Relaxed structures from a DFT study of the reaction Ga(CH3)2* → GaCH3* + CH3* (decomposition of an adsorbed fragment; the group's CH3 moves to a surface In atom that is three or more bonds from its site, and its Ga atom bonds to a surface N atom that is two bonds from its site) at two bonded surface atoms (In-H and N-Ga(CH3)2) on otherwise clean InN(10-10)

They can include metastable forms and reference structures, such as a clean host or a free molecule. Learned potentials proposed many of the starting structures, and made any amorphous part.

A slab (C2GaH23In48N48), relaxed in r2SCAN+rVV10 with the first 48 atoms held:
122
Lattice="14.1508 0 0 0 11.4112 0 0 0 25" pbc="T T F"
H 0 5.147 6
H 3.538 5.147 6
H 7.075 5.147 6
H 10.613 5.147 6
H 0 10.852 6
H 3.538 10.852 6
H 7.075 10.852 6
H 10.613 10.852 6
H 0 2.487 6.701
H 3.538 2.487 6.701
H 7.075 2.487 6.701
H 10.613 2.487 6.701
H 0 8.193 6.701
H 3.538 8.193 6.701
H 7.075 8.193 6.701
H 10.613 8.193 6.701
In 0 0 7.658
In 3.538 0 7.658
In 7.075 0 7.658
In 10.613 0 7.658
N 0 2.165 7.658
N 3.538 2.165 7.658
N 7.075 2.165 7.658
N 10.613 2.165 7.658
In 0 5.706 7.658
In 3.538 5.706 7.658
In 7.075 5.706 7.658
In 10.613 5.706 7.658
N 0 7.87 7.658
N 3.538 7.87 7.658
N 7.075 7.87 7.658
N 10.613 7.87 7.658
In 1.769 2.853 8.68
In 5.307 2.853 8.68
In 8.844 2.853 8.68
In 12.382 2.853 8.68
N 1.769 5.018 8.68
N 5.307 5.018 8.68
N 8.844 5.018 8.68
N 12.382 5.018 8.68
In 1.769 8.558 8.68
In 5.307 8.558 8.68
In 8.844 8.558 8.68
In 12.382 8.558 8.68
N 1.769 10.723 8.68
N 5.307 10.723 8.68
N 8.844 10.723 8.68
N 12.382 10.723 8.68
N 1.785 2.14 10.711
N 5.305 2.123 10.692
N 8.829 2.142 10.709
N 12.381 2.132 10.705
In 1.768 5.65 10.735
In 5.308 5.669 10.719
In 8.844 5.651 10.735
In 12.38 5.653 10.741
N 1.772 7.83 10.705
N 5.305 7.844 10.703
N 8.846 7.83 10.699
N 12.381 7.834 10.705
In 1.77 11.37 10.735
In 5.306 11.359 10.735
In 8.844 11.373 10.734
In 12.381 11.362 10.736
In 0.006 2.842 11.696
In 3.569 2.828 11.733
In 7.044 2.831 11.729
In 10.606 2.844 11.696
In 0.001 8.55 11.696
In 3.536 8.558 11.698
In 7.083 8.563 11.685
In 10.611 8.55 11.699
N 0.002 4.997 11.77
N 3.554 4.989 11.754
N 7.061 4.991 11.752
N 10.609 4.999 11.775
N 0.001 10.704 11.763
N 3.535 10.709 11.769
N 7.078 10.714 11.765
N 10.611 10.704 11.764
N 7.078 7.801 13.749
N 10.609 2.115 13.782
N 14.149 2.113 13.782
N 3.584 2.159 13.802
N 7.024 2.164 13.793
In 3.517 5.628 13.822
In 7.088 5.645 13.82
N 0.005 7.818 13.782
N 3.547 7.79 13.784
N 10.603 7.819 13.786
In 7.076 0.002 13.876
In 0.001 5.662 13.886
In 10.601 5.663 13.894
In 3.538 11.407 13.88
In 10.612 11.369 13.881
In 14.148 11.367 13.879
In 1.781 2.975 14.542
In 8.824 2.982 14.538
In 12.379 2.999 14.544
In 1.781 8.706 14.535
In 5.32 8.721 14.498
In 8.826 8.709 14.543
In 12.379 8.698 14.543
N 1.776 5.004 14.823
N 8.822 5.009 14.83
N 12.378 5.02 14.825
N 1.774 10.726 14.81
N 5.309 10.727 14.791
N 8.836 10.73 14.813
N 12.381 10.718 14.82
N 5.312 5.005 14.854
In 5.305 2.793 14.97
H 5.357 2.337 16.644
Ga 5.259 5.673 16.619
H 7.626 6.659 16.637
H 6.459 7.967 16.98
H 2.848 5.153 17.193
C 6.699 6.912 17.159
C 3.775 5.156 17.772
H 3.946 4.142 18.143
H 6.863 6.822 18.236
H 3.677 5.824 18.628

A slab (C2GaH23In48N48), relaxed in r2SCAN+rVV10 with the first 48 atoms held:
122
Lattice="14.1508 0 0 0 11.4112 0 0 0 25" pbc="T T F"
H 0 5.147 6
H 3.538 5.147 6
H 7.075 5.147 6
H 10.613 5.147 6
H 0 10.852 6
H 3.538 10.852 6
H 7.075 10.852 6
H 10.613 10.852 6
H 0 2.487 6.701
H 3.538 2.487 6.701
H 7.075 2.487 6.701
H 10.613 2.487 6.701
H 0 8.193 6.701
H 3.538 8.193 6.701
H 7.075 8.193 6.701
H 10.613 8.193 6.701
In 0 0 7.658
In 3.538 0 7.658
In 7.075 0 7.658
In 10.613 0 7.658
N 0 2.165 7.658
N 3.538 2.165 7.658
N 7.075 2.165 7.658
N 10.613 2.165 7.658
In 0 5.706 7.658
In 3.538 5.706 7.658
In 7.075 5.706 7.658
In 10.613 5.706 7.658
N 0 7.87 7.658
N 3.538 7.87 7.658
N 7.075 7.87 7.658
N 10.613 7.87 7.658
In 1.769 2.853 8.68
In 5.307 2.853 8.68
In 8.844 2.853 8.68
In 12.382 2.853 8.68
N 1.769 5.018 8.68
N 5.307 5.018 8.68
N 8.844 5.018 8.68
N 12.382 5.018 8.68
In 1.769 8.558 8.68
In 5.307 8.558 8.68
In 8.844 8.558 8.68
In 12.382 8.558 8.68
N 1.769 10.723 8.68
N 5.307 10.723 8.68
N 8.844 10.723 8.68
N 12.382 10.723 8.68
N 1.743 2.135 10.702
N 5.336 2.136 10.697
N 8.842 2.134 10.702
N 12.379 2.143 10.711
In 1.726 5.672 10.705
In 5.348 5.671 10.702
In 8.837 5.661 10.745
N 1.764 7.844 10.708
N 5.315 7.841 10.709
N 8.84 7.833 10.71
N 12.384 7.825 10.712
In 1.746 11.368 10.729
In 5.328 11.37 10.727
In 8.847 11.361 10.736
In 12.379 11.367 10.737
In 12.392 5.647 10.76
N 3.54 4.956 11.623
In 3.543 2.796 11.651
In 7.096 2.837 11.729
In 10.599 2.826 11.727
In 14.137 2.85 11.719
In 7.081 8.549 11.723
In 10.613 8.547 11.711
In 14.145 8.546 11.721
In 3.539 8.605 11.658
N 3.538 10.743 11.742
N 10.598 4.99 11.791
N 7.08 10.704 11.783
N 10.614 10.702 11.775
N 14.144 10.703 11.781
N 0.026 5.013 11.862
N 7.065 5.005 11.852
In 3.533 5.751 13.561
N 3.538 2.122 13.736
N 3.54 7.871 13.739
N 10.601 2.15 13.808
N 14.148 2.146 13.821
N 7.083 2.174 13.82
N 0.022 7.814 13.825
N 7.064 7.806 13.833
N 10.598 7.805 13.808
In 6.982 5.664 13.926
In 10.65 5.653 13.855
In 3.537 11.378 13.853
In 7.074 11.407 13.879
In 10.624 11.392 13.878
In 14.14 11.384 13.889
In 0.053 5.675 13.993
In 1.791 2.948 14.549
In 5.281 2.939 14.576
In 12.365 2.988 14.626
In 1.776 8.746 14.564
In 5.304 8.742 14.57
In 8.843 8.744 14.572
In 12.377 8.694 14.582
N 12.379 10.722 14.828
N 1.775 10.768 14.827
N 5.303 10.766 14.823
N 8.843 10.773 14.837
In 8.853 2.786 14.869
N 1.982 5.012 14.901
N 5.104 5.016 14.893
N 8.814 4.99 14.918
N 12.397 5.03 14.889
Ga 3.537 5.025 16.28
C 8.866 5.527 16.302
H 8.84 6.631 16.32
H 3.561 3.525 16.83
H 9.787 5.237 16.818
H 3.474 7.522 16.844
H 8.016 5.193 16.908
C 3.558 6.605 17.437
H 4.489 6.66 18.004
H 2.727 6.59 18.144

A slab (C2GaH23In48N48), relaxed in r2SCAN+rVV10 with the first 48 atoms held:
122
Lattice="14.1508 0 0 0 11.4112 0 0 0 25" pbc="T T F"
H 0 5.147 6
H 3.538 5.147 6
H 7.075 5.147 6
H 10.613 5.147 6
H 0 10.852 6
H 3.538 10.852 6
H 7.075 10.852 6
H 10.613 10.852 6
H 0 2.487 6.701
H 3.538 2.487 6.701
H 7.075 2.487 6.701
H 10.613 2.487 6.701
H 0 8.193 6.701
H 3.538 8.193 6.701
H 7.075 8.193 6.701
H 10.613 8.193 6.701
In 0 0 7.658
In 3.538 0 7.658
In 7.075 0 7.658
In 10.613 0 7.658
N 0 2.165 7.658
N 3.538 2.165 7.658
N 7.075 2.165 7.658
N 10.613 2.165 7.658
In 0 5.706 7.658
In 3.538 5.706 7.658
In 7.075 5.706 7.658
In 10.613 5.706 7.658
N 0 7.87 7.658
N 3.538 7.87 7.658
N 7.075 7.87 7.658
N 10.613 7.87 7.658
In 1.769 2.853 8.68
In 5.307 2.853 8.68
In 8.844 2.853 8.68
In 12.382 2.853 8.68
N 1.769 5.018 8.68
N 5.307 5.018 8.68
N 8.844 5.018 8.68
N 12.382 5.018 8.68
In 1.769 8.558 8.68
In 5.307 8.558 8.68
In 8.844 8.558 8.68
In 12.382 8.558 8.68
N 1.769 10.723 8.68
N 5.307 10.723 8.68
N 8.844 10.723 8.68
N 12.382 10.723 8.68
N 1.743 2.134 10.701
N 5.339 2.137 10.698
N 8.842 2.132 10.7
N 12.375 2.144 10.711
In 1.726 5.672 10.705
In 5.348 5.67 10.702
In 8.837 5.66 10.745
N 1.763 7.843 10.707
N 5.314 7.841 10.708
N 8.84 7.833 10.709
N 12.384 7.824 10.711
In 1.746 11.368 10.729
In 5.329 11.371 10.728
In 8.847 11.361 10.737
In 12.378 11.368 10.738
In 12.392 5.646 10.76
In 3.544 2.796 11.65
N 3.54 4.955 11.621
In 7.101 2.835 11.736
In 10.593 2.824 11.734
In 14.136 2.849 11.719
In 7.08 8.549 11.722
In 10.614 8.547 11.71
In 14.145 8.545 11.721
In 3.538 8.604 11.658
N 3.538 10.742 11.74
N 7.064 5.004 11.848
N 10.598 4.989 11.787
N 7.08 10.704 11.784
N 10.613 10.703 11.775
N 14.144 10.703 11.78
N 0.027 5.012 11.861
In 3.534 5.749 13.56
N 3.539 2.12 13.733
N 3.54 7.87 13.739
N 14.147 2.145 13.82
N 7.093 2.177 13.823
N 10.588 2.152 13.81
N 0.021 7.813 13.824
N 7.061 7.799 13.827
N 10.602 7.799 13.802
In 7.078 0 13.883
In 10.646 5.646 13.854
In 6.984 5.656 13.924
In 3.537 11.376 13.852
In 10.619 11.397 13.882
In 14.14 11.383 13.889
In 0.052 5.672 13.993
In 1.792 2.945 14.547
In 5.286 2.933 14.572
In 12.358 2.983 14.62
In 1.776 8.743 14.565
In 5.306 8.741 14.567
In 8.842 8.732 14.562
In 12.375 8.693 14.577
N 12.377 10.721 14.825
N 1.775 10.766 14.826
N 5.303 10.765 14.821
N 8.842 10.756 14.831
In 8.851 2.775 14.939
N 1.982 5.009 14.898
N 5.103 5.01 14.89
N 8.814 4.997 14.914
N 12.397 5.024 14.883
Ga 3.539 5.016 16.276
C 8.864 5.55 16.291
H 8.837 6.655 16.303
H 3.561 3.511 16.815
H 9.785 5.265 16.812
H 8.015 5.22 16.901
H 3.521 7.511 16.85
C 3.553 6.59 17.441
H 2.689 6.592 18.108
H 4.457 6.617 18.052

A slab (C2GaH23In48N48), relaxed in r2SCAN+rVV10 with the first 48 atoms held:
122
Lattice="14.1508 0 0 0 11.4112 0 0 0 25" pbc="T T F"
H 0 5.147 6
H 3.538 5.147 6
H 7.075 5.147 6
H 10.613 5.147 6
H 0 10.852 6
H 3.538 10.852 6
H 7.075 10.852 6
H 10.613 10.852 6
H 0 2.487 6.701
H 3.538 2.487 6.701
H 7.075 2.487 6.701
H 10.613 2.487 6.701
H 0 8.193 6.701
H 3.538 8.193 6.701
H 7.075 8.193 6.701
H 10.613 8.193 6.701
In 0 0 7.658
In 3.538 0 7.658
In 7.075 0 7.658
In 10.613 0 7.658
N 0 2.165 7.658
N 3.538 2.165 7.658
N 7.075 2.165 7.658
N 10.613 2.165 7.658
In 0 5.706 7.658
In 3.538 5.706 7.658
In 7.075 5.706 7.658
In 10.613 5.706 7.658
N 0 7.87 7.658
N 3.538 7.87 7.658
N 7.075 7.87 7.658
N 10.613 7.87 7.658
In 1.769 2.853 8.68
In 5.307 2.853 8.68
In 8.844 2.853 8.68
In 12.382 2.853 8.68
N 1.769 5.018 8.68
N 5.307 5.018 8.68
N 8.844 5.018 8.68
N 12.382 5.018 8.68
In 1.769 8.558 8.68
In 5.307 8.558 8.68
In 8.844 8.558 8.68
In 12.382 8.558 8.68
N 1.769 10.723 8.68
N 5.307 10.723 8.68
N 8.844 10.723 8.68
N 12.382 10.723 8.68
N 1.783 2.138 10.71
N 5.313 2.12 10.687
N 8.827 2.139 10.711
N 12.372 2.135 10.706
In 1.779 5.68 10.716
In 5.313 5.669 10.717
In 8.839 5.661 10.737
In 12.373 5.66 10.738
N 1.788 7.849 10.707
N 5.303 7.837 10.699
N 8.826 7.838 10.704
N 12.385 7.835 10.709
In 1.776 11.363 10.733
In 5.315 11.355 10.732
In 8.838 11.365 10.737
In 12.371 11.359 10.733
In 0 2.841 11.667
In 3.58 2.805 11.72
In 10.594 2.849 11.696
N 3.535 4.966 11.748
N 7.058 4.967 11.747
In 10.598 8.543 11.697
In 0.011 8.554 11.69
In 3.57 8.576 11.74
In 7.048 8.572 11.739
In 7.043 2.806 11.754
N 0.024 4.998 11.77
N 10.613 5.005 11.788
N 3.539 10.728 11.761
N 7.079 10.725 11.77
N 10.611 10.7 11.764
N 14.148 10.708 11.752
N 3.63 2.148 13.8
N 7.003 2.127 13.824
N 10.601 2.12 13.783
N 14.129 2.138 13.767
In 3.578 5.693 13.753
In 7.107 5.675 13.791
In 14.108 5.689 13.825
N 0.017 7.834 13.797
N 3.529 7.823 13.776
N 7.06 7.817 13.761
N 10.615 7.819 13.789
In 10.594 5.668 13.914
In 7.032 11.347 13.907
In 3.614 11.354 13.885
In 10.596 11.369 13.878
In 14.134 11.374 13.853
In 1.804 2.829 14.494
In 8.799 2.962 14.548
In 12.353 3.009 14.542
In 8.811 8.703 14.522
In 12.376 8.717 14.539
In 1.802 8.771 14.514
N 1.79 4.946 14.828
N 8.815 4.993 14.835
N 5.31 10.566 14.773
N 8.837 10.723 14.817
N 12.379 10.739 14.816
N 1.776 10.796 14.789
N 5.298 5.024 14.862
N 12.399 5.031 14.853
In 5.325 2.843 15.02
In 5.314 8.509 15.006
C 1.824 5.402 16.233
H 1.921 6.5 16.296
Ga 5.365 6.214 16.369
H 5.225 2.285 16.657
H 2.675 4.987 16.792
H 0.91 5.144 16.779
H 5.354 4.375 18.165
C 5.486 5.457 18.174
H 6.472 5.69 18.584
H 4.742 5.914 18.828

A slab (C2GaH23In48N48), relaxed in r2SCAN+rVV10 with the first 48 atoms held:
122
Lattice="14.1508 0 0 0 11.4112 0 0 0 25" pbc="T T F"
H 0 5.147 6
H 3.538 5.147 6
H 7.075 5.147 6
H 10.613 5.147 6
H 0 10.852 6
H 3.538 10.852 6
H 7.075 10.852 6
H 10.613 10.852 6
H 0 2.487 6.701
H 3.538 2.487 6.701
H 7.075 2.487 6.701
H 10.613 2.487 6.701
H 0 8.193 6.701
H 3.538 8.193 6.701
H 7.075 8.193 6.701
H 10.613 8.193 6.701
In 0 0 7.658
In 3.538 0 7.658
In 7.075 0 7.658
In 10.613 0 7.658
N 0 2.165 7.658
N 3.538 2.165 7.658
N 7.075 2.165 7.658
N 10.613 2.165 7.658
In 0 5.706 7.658
In 3.538 5.706 7.658
In 7.075 5.706 7.658
In 10.613 5.706 7.658
N 0 7.87 7.658
N 3.538 7.87 7.658
N 7.075 7.87 7.658
N 10.613 7.87 7.658
In 1.769 2.853 8.68
In 5.307 2.853 8.68
In 8.844 2.853 8.68
In 12.382 2.853 8.68
N 1.769 5.018 8.68
N 5.307 5.018 8.68
N 8.844 5.018 8.68
N 12.382 5.018 8.68
In 1.769 8.558 8.68
In 5.307 8.558 8.68
In 8.844 8.558 8.68
In 12.382 8.558 8.68
N 1.769 10.723 8.68
N 5.307 10.723 8.68
N 8.844 10.723 8.68
N 12.382 10.723 8.68
N 1.784 2.139 10.711
N 5.313 2.121 10.687
N 8.827 2.139 10.711
N 12.372 2.135 10.705
In 1.78 5.68 10.717
In 5.311 5.669 10.717
In 8.84 5.661 10.735
In 12.374 5.66 10.738
N 1.789 7.85 10.708
N 5.303 7.837 10.7
N 8.826 7.838 10.704
N 12.385 7.835 10.709
In 1.777 11.364 10.733
In 5.315 11.355 10.732
In 8.838 11.365 10.737
In 12.371 11.359 10.733
In 0 2.841 11.666
In 3.581 2.806 11.72
In 10.594 2.849 11.696
N 7.059 4.965 11.743
In 10.598 8.543 11.697
In 0.011 8.555 11.69
In 3.57 8.576 11.74
In 7.048 8.573 11.739
In 7.043 2.804 11.753
N 0.024 4.999 11.77
N 3.535 4.968 11.75
N 10.613 5.005 11.788
N 3.539 10.728 11.762
N 7.078 10.725 11.77
N 10.611 10.699 11.764
N 14.148 10.708 11.751
N 3.632 2.149 13.801
N 7.004 2.127 13.824
N 10.602 2.12 13.783
N 14.129 2.139 13.766
In 3.579 5.695 13.756
In 7.111 5.673 13.783
In 14.109 5.69 13.825
N 0.018 7.835 13.798
N 3.529 7.825 13.778
N 7.061 7.815 13.76
N 10.615 7.819 13.789
In 10.595 5.669 13.914
In 7.032 11.347 13.908
In 3.615 11.356 13.886
In 10.596 11.369 13.877
In 14.134 11.375 13.853
In 1.805 2.83 14.492
In 8.8 2.961 14.548
In 12.354 3.009 14.542
In 8.81 8.703 14.522
In 12.376 8.717 14.54
In 1.802 8.773 14.513
N 1.789 4.947 14.828
N 8.815 4.993 14.835
N 5.31 10.565 14.775
N 8.837 10.723 14.817
N 12.379 10.739 14.815
N 1.776 10.798 14.789
N 5.3 5.027 14.856
N 12.4 5.031 14.854
In 5.327 2.847 15.021
In 5.312 8.509 15.005
C 1.822 5.4 16.235
H 1.907 6.498 16.301
Ga 5.423 6.213 16.365
H 5.225 2.298 16.66
H 2.68 4.993 16.788
H 0.913 5.129 16.783
H 6.807 5.093 18.13
C 5.756 5.395 18.114
H 5.151 4.497 18.247
H 5.579 6.087 18.935
